Simulation summary

w-Al0.75Sc0.25N:La with La at 8.33% of cation sites, (0001) film, equibiaxial strain -1%, one SQS realization, cell contents Al32Sc12La4N48 | r2SCAN+rVV10 | effective coordination number around N: 3.6 | average bond length lav of N: 1.943 Å
amorphous In-Zn oxide (In:Zn = 1:5), Zn atom (bonded to 4 O; 3.61 Å from the defect) at an O vacancy holding one H (charge -1; as H on metal; the missing O was bonded to 3 In; nearest metals In at 2.1 Å, In at 2.1 Å, In at 2.3 Å, In at 3.5 Å and Zn at 3.5 Å) | DFT-r2SCAN (remark: not checked against measurements; a learned potential made the glass; it may ionize in a larger cell; metals trap two of the electrons, and in HSE06 such forms are almost never as stable as charge +1; without the cell's charged background, about 0.2 eV higher per unit of positive charge; with the core hole its sign may differ) | Zn 1s XPS binding energy shift (initial-state approximation) referenced to the mean of all Zn sites in the defect-free film: -0.20 eV | Zn 1s binding energy shift in the initial-state approximation, relative to the same atom without the defect: -0.08 eV
c-BN, W_B, 1 × 10^20 defects per cm^3, each with charge +1 and 2 unpaired electrons, no phonon scattering by free carriers | PBEsol (partly with r2SCAN force constants) + T-matrix and Boltzmann transport (remark: the same calculation in r2SCAN missed its lab check on dopants that give free carriers; the defect's scattering is probably a little low; leaves out scattering by the defect's spin or reorientation; from a small supercell, whose images affect the defect strongly) | κL (300 K, defect IFC perturbation only): 355 W/mK
octafluorocyclobutane adsorbed on β-Si3N4(0001) with 6.0 OH and 6.0 NH per nm², molecular adsorption, coverage 0.67 nm⁻² | rev-vdW-DF2//r2SCAN+rVV10 (remark: not checked against measurements; the surface is metastable, as it has a lower form) | binding energy to the surface (negative if bound): -0.35 eV
amorphous indium gallium zinc oxide with an atomic ratio of In:Ga:Zn = 1:2:1, Ga atom (with a share of the trapped electrons; neighbours O at 1.89, 1.94, 1.95 and 2.07 Å; nearest metal In at 2.75 Å; 1.75 Å from the defect) at an O vacancy (charge 0; the missing O was bonded to 1 In and 2 Ga; nearest metals In at 1.6 Å, Ga at 1.7 Å, Ga at 2.1 Å, Ga at 3.5 Å and Ga at 3.7 Å) | DFT-r2SCAN (remark: a learned potential made the glass) | change in s-orbital occupation in the atomic sphere relative to the same atom in the defect-free structure: 0.06
Br2 + InCl2(NH2)(H2O) → NH2Br + InBrCl2(H2O) (in water), undissociated solutes at 1 mol L⁻¹ in pure water, no explicit solvent molecules | ωB97M-V/SMD//B3LYP-D4 (remark: checked against only a few measurements) | free energy of reaction ΔGr (T = 25 °C): -5.5 kJ mol⁻¹ | electronic reaction energy ΔE: -5.5 kJ mol⁻¹
amorphous indium gallium zinc oxide with an atomic ratio of In:Ga:Zn = 2:2:1, O atom (bonded to 1 In and 2 Ga; 2.99 Å from the defect) at interstitial H (charge -1; as a hydroxyl; nearest metals In at 2.6 Å, In at 2.8 Å, In at 2.9 Å, Ga at 3.0 Å and In at 3.1 Å) | DFT-r2SCAN (remark: such values missed their lab check; a learned potential made the glass; the structure isn't a minimum in HSE06; metals trap two of the electrons, and in HSE06 such forms are almost never as stable as charge +1; includes a lasting rearrangement of the glass) | oxygen-17 quadrupolar coupling C_Q: 5.43 MHz | electric-field-gradient (EFG) asymmetry η: 0.16
w-AlN:Nd with Nd at 4.17% of cation sites, zero pressure, one Al46Nd2N48 SQS | DFT (LDA) (remark: the same calculation in r2SCAN+rVV10 missed its lab check) | electromechanical coupling coefficient k_t²: 8.1 %